Computed values

## thermal ALD of PtSi on Si-terminated PtSi(011) (axes b < a < c) from Pt(CH2CHCH2)2, then SiH3CH3, doses: 10 Pa for 2 s then 100 Pa for 10 s, with 5 s purges
a mean-field microkinetic model on optB88-vdW//rev-vdW-DF2 (worse than guessing on published processes) results
remark: this model missed its lab check; growth from the precursor alone may be false; the model has no sink for the precursor's carbon, so any that stays limits growth; saturation is unsure, as dense layers rebuild the surface; no growth of PtSi; that may be false, as this functional puts deposition too far uphill
net Pt deposition per ALD cycle at 100 °C: 0.00 atoms/nm²
net Si deposition per ALD cycle at 100 °C: 0.00 atoms/nm²